Simulation summary

HSE06-D3(BJ)//r²SCAN+rVV10 gives the reaction O-[C6H11]* + MoCl5 → O-MoCl4* + [C6H11]Cl at a full inhibitor layer of 3-hexyne (bound by hexyne + H* → C6H11*; 2.7 per nm²), less one molecule per cell, on amorphous MoO<sub>3</sub> surface bearing 4.1 OH groups per square nanometer, a model of the native oxide on Mo metal (supercell area of 1.46 nm²) (remark: not checked against measurements; from a constrained structure, not a true saddle; one patch of a glass that a learned potential made) a ΔE<sub>TS</sub> (vs. separated reactants) of 1.12 eV and an activation barrier relative to the adsorbed state of 1.65 eV.

PBE0-D3(BJ) on r²SCAN+rVV10 geometries predicts that the reaction Si-N + H2O → Si-OH + H-N of one molecule with one Si-N bond in amorphous hydrogenated silicon carbonitride (a-SiCN:H) containing 39 at.% hydrogen (Si<sub>36</sub>N<sub>22</sub>C<sub>28</sub>H<sub>54</sub> model) (at a typical 1.72 Å bond making Si–N–Si angles of 120° and 127°, target Si bonded to 4 N, leaving N to 3 Si) (remark: the same calculation in r2SCAN+rVV10 missed its lab check on reaction energies; the glass is a bond-switching model; other bonds change too; the attacked bond doesn't fully break) has a Δ<sub>r</sub>E relative to the infinitely separated molecule and glass, negative if exoergic of 0.99 eV.

DD-r²SCAN predicts that antisite silicon on the nitrogen sublattice (Si<sub>N</sub>) in beta-Si<sub>3</sub>N<sub>4</sub> (N site type: 3 × Si at mean 1.73 Å, spin polarization 1 μB at q = 0 and 0 μB at q = -1, metastable minimum used for q = -1) (remark: one charge is never the lowest (negative U)) has an E(0/−1) - E<sub>VBM</sub> of 4.85 eV and an E<sub>CBM</sub> - E(0/−1) of 2.10 eV.

HSE06 on r²SCAN geometries predicts that an O atom (bonded to 4 In; 3.70 Å from the defect) at an O vacancy holding two H (charge +2; as one H on metal and a hydroxyl; the missing O was bonded to 4 In; nearest metals In at 2.1 Å, In at 2.2 Å, In at 2.3 Å, In at 2.3 Å and In at 3.4 Å) in amorphous InGaZnO_x (In/Ga/Zn molar ratio 10/1/1) (remark: such values missed their lab check; a learned potential made the glass) has a ¹⁷O quadrupolar coupling constant C_Q of 2.86 MHz.

CCSD(T)//ωB97X-D3(BJ) predicts that the dissociative (e,2e) reaction of gas-phase RuO<sub>3</sub>F leading to neutral RuO<sub>3</sub> and the F⁺ ion (remark: not checked against measurements; some of this molecule's thresholds have a large triples correction) has a thermodynamic energy threshold E<sub>thr</sub> at 0 K of 20.09 eV.

transition-state theory on r²SCAN+rVV10 gives the reaction O-H* + Hf(NMe2)4 → O-Hf(NMe2)3* + HNMe2 (Hf(NMe2)4 = tetrakis(dimethylamido)hafnium) at a full inhibitor layer of butanethiol (bound by BuSH + OH* → C4H9S* + H2O; 5.2 per nm²) on a-InGaZnO<sub>4</sub> slab with 6.9 surface OH per nm² (1.16 nm² supercell, gas pressure 10 Pa) (remark: not checked against measurements; from a constrained structure, not a true saddle; one patch of a glass that a learned potential made; the slab has a lower form; with estimated vibrations) a log10(ν / s⁻¹) of the reaction out of the adsorbed state at 250 °C of 9.6 and a log10 of the first-order rate constant for reaction of the adsorbed species, in s⁻¹, at 250 °C of -38.2.

RPBE ΔSCF on r²SCAN+rVV10 geometries predicts that a C atom (bonded to H and 2 N; C-N 1.33 Å) of intact adsorbed 1,2,4-triazole on Mo(110) with one threefold-site O atom per two top-layer Mo atoms (2×1 periodicity) (0.89 nm⁻² coverage) (remark: its lab check passed, but had no case like this) has a C 1s core-level binding energy relative to E<sub>F</sub> (calibrated against one experimental peak) of 286.11 eV.

ωB97M-V//ωB97X-D3(BJ) gives gaseous InH(NEtMe) (name: (ethylmethylamido)hydridoindium) a cation energy change on optimisation from the neutral molecule's geometry of -1.30 eV and a ΔE<sub>relax</sub> (anion, neutral geometry → anion geometry) of -0.50 eV.

r²SCAN+rVV10 gives a 2-atom W cluster on fluorinated α-Al2O3(0001), with 15.3 bridging F per nm² (lowest heaped or upright form) a minimum intra-cluster W-W bond length of 2.11 Å, a closest contact with a surface F atom of 2.88 Å, a cluster charge by Bader (QTAIM) partitioning of 0.07 e, a sum of the Hirshfeld spin moments of the cluster atoms of 0.1 Bohr magnetons and an E<sub>adh</sub>, frozen free-cluster reference (positive = bound) of 0.30 eV.

optB88-vdW//rev-vdW-DF2 predicts that Hf(NH2)Cl2 adsorbed on Hf/N-terminated HfN(100) (remark: the same calculation in rev-vdW-DF2 missed its lab check) has a ΔE<sub>form</sub> (ref. Hf(s), HCl(g), NH<sub>3</sub>(g), H<sub>2</sub>(g)) of -6.18 eV.

r²SCAN+rVV10 gives the F adatom on H-terminated Si(110), each top Si atom bearing one H (adsorbate density 0.80 nm^-2) (remark: not checked against measurements; a bond of the surface opens) an adsorption energy (negative if bound) of -3.40 eV and a binding energy relative to ½ F<sub>2</sub> (negative = more stable than ½ F<sub>2</sub>) of -2.54 eV.

r²SCAN+rVV10//rev-vdW-DF2 gives the reaction CoCp2(g) + AlI3(g) + 5 H2(g) → CoAl(s) + 2 CH3CHCH2(g) + 2 C2H4(g) + 3/2 I2(g) (remark: this method missed its lab check, putting depositions too far uphill) an electronic contribution to the reaction energy of -0.34 eV, a Δ<sub>r</sub>G at 200 °C, p<sub>i</sub> = 1 bar for every gas of 0.85 eV, a Δ<sub>r</sub>G at 300 °C, p<sub>i</sub> = 1 bar for every gas of 0.92 eV and a Δ<sub>r</sub>G at 400 °C, p<sub>i</sub> = 1 bar for every gas of 1.02 eV.

r²SCAN-D4//ωB97X-D3(BJ) predicts that the gas-phase dissociative ionization e⁻ + BMe2F → BMe2 + F⁺ + 2 e⁻ (remark: not checked against measurements) has a thermodynamic energy threshold E<sub>thr</sub> at 0 K of 24.65 eV.

rev-vdW-DF2 on r²SCAN+rVV10 geometries predicts that the reaction B-N + H2 → B-H + H-N of one molecule with one B-N bond in amorphous SiBCN (hydrogen content 8 at.%, cell composition Si<sub>28</sub>B<sub>24</sub>N<sub>54</sub>C<sub>8</sub>H<sub>10</sub>) (for one 1.46 Å bond taken as typical, between an attacked B with 2 N and 1 C nearest neighbours and a leaving N with 2 B and 1 Si at 113° and 137° to the bond) (remark: not checked against measurements; the glass is a bond-switching model; this glass's gap and easiest reactions may be those of defects) has a ΔE(free molecule + empty glass → pre-reaction complex) of -0.19 eV.

RPBE//rev-vdW-DF2 predicts that the elementary step W(CH)* + * → W* + CH* on W(110) has a reaction barrier measured from the adsorbed reactant of 0.11 eV.

r²SCAN + Boltzmann transport with a constant relaxation time predicts that L10 CuAu (r2SCAN-relaxed structure) (remark: this method missed its lab check on Hall coefficients for a constant mean free path; the lattice has imaginary phonons at 295 K in one or more functionals) has a low-field ordinary Hall constant at 295 K for a field applied along the a direction (positive if hole-like) of -0.595 ×10⁻¹⁰ m³/C, an ordinary Hall coefficient R<sub>0</sub> in the low-field limit (T = 295 K, H ∥ c, negative for electrons) of -0.315 ×10⁻¹⁰ m³/C and a low-field ordinary Hall constant at 295 K, averaged over field directions (positive if hole-like) of -0.502 ×10⁻¹⁰ m³/C.